{"compound": "pristine Co(0001)", "system": "bis(ethylcyclopentadienyl)ruthenium adsorbed on a full inhibitor layer of (dimethylamino)trimethylsilane (bound by SiMe3(NMe2) → SiC5H14N* + ½ H2; 2.0 per nm²), less one molecule per cell,, 10 Pa gas pressure, 1.47 nm² cell", "method": "transition-state theory on r2SCAN+rVV10", "remark": "not checked against measurements; with estimated vibrations", "log10 θ_mol,eq (fractional, non-reactive) at 250 °C": -2.8}
{"compound": "polar orthorhombic (Pca21) ZrO2 with La on 6.25% of the cation sites, Ge on 3.12% of the cation sites and compensating vacancies on 1.56% of the O sites", "system": "stress-free, one quasi-random Zr29La2GeO63 cell, uniform polarization reversal through the tetragonal structure", "method": "GGA-PBEsol", "remark": "not checked against measurements; probably an upper bound", "barrier height for polarization switching [meV per formula unit]": 24.2}
{"compound": "hexagonal TaN", "space_group": "#189", "method": "rev-vdW-DF2", "shortest N-N interatomic distance [Å]": 2.779, "nearest N–Ta separation [Å]": 2.046, "shortest Ta-Ta interatomic distance [Å]": 2.913}
{"compound": "orthorhombic Lu3BC3", "space_group": "#63", "system": "r²SCAN geometry, a < b < c setting", "method": "LAK", "Sharvin conductance per unit area through the (111) plane [×10¹⁵ S/m²]": 0.123}
{"compound": "cubic Rh", "space_group": "#225", "system": "freestanding NW (wire axis ∥ [100], D = 1.21 nm), periodic cell containing 32 atoms", "method": "r²SCAN", "remark": "not checked against measurements; magnetic here, unlike the bulk, perhaps spuriously", "energy per atom relative to the bulk crystal at 0 K [eV per atom]": 0.787, "(E − E_bulk)/A at 0 K (A the nominal surface area) [J/m²]": 2.78}
{"compound": "α-PbO2-like TiO2 with Zr occupying 3 of the Ti sites in 8 formula units", "system": "one special quasirandom structure, stress-free, space group P1", "method": "r2SCAN+rVV10", "remark": "not checked against measurements; the α-PbO2-type cell's phonons weren't tested", "length of the shortest cell axis [Å]": 4.752, "middle lattice parameter [Å]": 4.977, "longest unit-cell edge [Å]": 5.579, "V per formula unit [Å3]": 32.98, "largest atomic shift from an ideal position [Å]": 0.21}
{"compound": "reaction NiHBr(g) + e⁻ → NiBr⁺(g) + H(g) + 2e⁻", "method": "B2GP-PLYP-D3(BJ)//ωB97X-D3(BJ)", "remark": "not checked against measurements; a ground state's spin is unsure", "thermochemical threshold at 0 K [eV]": 11.34}
{"compound": "Ru(0001) with a quarter monolayer of atomic oxygen adsorbed at hcp hollows in a (2×2) arrangement", "system": "C atom (bonded to 3 H and N; C-N 1.46 Å; one of 4 alike) of intact adsorbed HfCp(NMe2)3, 0.99 nm⁻² coverage", "method": "r2SCAN on r2SCAN+rVV10 geometries", "ground-state QTAIM charge of C [e]": 0.38, "Q_Bader of C (final state, incl. core-hole charge) [e]": -0.75, "number of electrons gained by the adsorbate on core-hole formation from Bader analysis, which overestimates the charge transfer": 0.50, "range (max − min) of C 1s shifts over like atoms in the initial-state approximation [eV]": 0.27}